| Crystal | Symmetry | Case | Method | Remark | Result |
|---|---|---|---|---|---|
| process HF + GeH2(OH)(GeH3) → H2 + GeHF(OH)(GeH3) in the aqueous phase | - | undissociated molecules at 1 mol/L in pure water, no explicit solvent | DLPNO-CCSD(T)/CBS//B3LYP-D4 plus ωB97M-V/SMD solvation | checked against only a few measurements; the continuum hydrates HF too weakly | Gibbs energy of reaction at 25 °C -45.3 kJ/mol |
| atomic O adsorbed on hydroxylated tetragonal SrTiO3(001), SrO-ended, with 3.3 OH that bridge two Sr and 3.3 lattice OH per nm² | - | coverage 0.83 per nm² | r2SCAN+rVV10 | the real surface's reconstruction is left out; the surface is metastable, as it has a lower form; a bond of the surface opens | shortest bond from adsorbate O to surface Sr 2.45 Å; shortest bond from adsorbate O to surface O 1.48 Å |
| isolated system of one neutral beryllium atom and one neutral cesium atom | - | lowest electronic state found, relative to the separate atoms | scalar-relativistic Hartree-Fock | not checked against measurements | interaction energy (1.5 Å apart) 11.72 eV; interaction energy (1.6 Å apart) 8.621 eV; interaction energy (1.8 Å apart) 5.044 eV; interaction energy (2 Å apart) 3.318 eV; interaction energy (2.2 Å apart) 2.410 eV; interaction energy (2.4 Å apart) 1.836 eV |
| clean molybdenum (110) surface | - | MoCl5 adsorbed on a full inhibitor layer of 1,2,4-triazole (bound by triazole → C2H3N3*; 2.6 per nm²), less one molecule per cell,, 1.54 nm² cell, gas at 10 Pa | transition-state theory on rev-vdW-DF2//r2SCAN+rVV10 | not checked against measurements; with estimated vibrations | log10 of the equilibrium fractional coverage by the intact molecule, ignoring reactions (400 °C) 0.0 |
| vapor-phase CF2=CH splitting into neutral CF2C and H fragments | - | parent molecule: 2,2-difluorovinyl radical | PBE0-D3(BJ)//ωB97X-D3(BJ) | not checked against measurements | bond dissociation energy at 0 K 4.57 eV |
| InGaZnO4 quenched into the amorphous state at 3 K ps⁻¹ | - | O atom (bonded to 1 In, 2 Ga and 1 Zn; to 1 In, 1 Ga and 1 Zn without the defect; 2.60 Å from the defect) at an O vacancy holding one H (charge +1; as H on metal; the missing O was bonded to 3 Ga; nearest metals Ga at 1.6 Å, Ga at 2.1 Å, Ga at 2.7 Å, Ga at 2.8 Å and In at 3.3 Å) | LAK on r2SCAN geometries | such values missed their lab check; a learned potential made the glass; includes a lasting rearrangement of the glass | quadrupole coupling C_Q of ¹⁷O 3.79 MHz |
| aqueous-phase reaction of OH⁻ with the hydrogen-terminated Si10 cage that cleaves the SiH(OH)-Si bond at an edge site representing the (100) surface | - | 3 further explicit waters, etchant at 1 mol/L, associative path | B3LYP-D4/C-PCM | this method missed its lab check | Gibbs energy rise at 25 °C (between the two points that set ωB97M-V's barrier) 72.4 kJ/mol |
| Si | No. 227 | ordered substitutional alloy with Se occupying 1/16 of the Si sites, neutral Si15Se cell of symmetry F-43m, in tension along [111], other stresses relaxed | r2SCAN meta-GGA | the structure may change to another form before the highest stress | transverse strain (along [1-10], at 4.4% tensile strain) -1.3 %; transverse strain (along [1-10], at 4.7% tensile strain) -1.3 %; transverse strain (along [1-10], at 5% tensile strain) -1.4 %; transverse strain (along [1-10], at 7.5% tensile strain) -1.7 %; transverse strain (along [1-10], at 10% tensile strain) -2.0 %; transverse strain (along [1-10], at 12.5% tensile strain) -2.3 % |
| MoN | Pnma | Ru migration by the interstitial mechanism, axes b < c < a | r2SCAN meta-GGA | - | Bader charge of Ru (at the transition state) -0.01 e; magnetic moment of Ru (at the transition state) 0.0 μB; relaxation volume (at the transition state) 22.8 Å³; shortest Ru-N distance (at the transition state) 1.83 Å; shortest Ru-Mo distance (at the transition state) 2.21 Å |
| Ag | No. 225 | Ta substituting for Ag at an intrinsic stacking fault (ISF) on (111) | PBEsol on r2SCAN geometries | not checked against measurements | segregation energy (on the site nearest the fault plane, negative if bound) 0.066 eV; segregation energy (on the lowest site near the fault, negative if bound) 0.005 eV |
| 4H-SiC | - | Rh at an interstitial site, net spin 1 μB at charge 0 and 0 μB at charge -1 | DD-r2SCAN | such values missed their lab check | emission width at 0 K (electron capture at charge 0) 0.28 eV |
| SiO2 (amorphous, densified) | - | one NO molecule, at one cell's bottleneck, in a ring of 8 Si and 8 O atoms, centred 1.93 Å from the nearest atom of the undisturbed glass, closest contact O to O 2.39 Å | rev-vdW-DF2 on r2SCAN+rVV10 geometries | not checked against measurements; the glass is a bond-switching model; the search can miss sites where the gas takes an electron or reacts | barrier to permeation (highest point of the easiest path through the glass, relative to the free gas) 1.06 eV; barrier to diffusion (highest point of the easiest path through the glass, relative to the lowest site) 1.34 eV |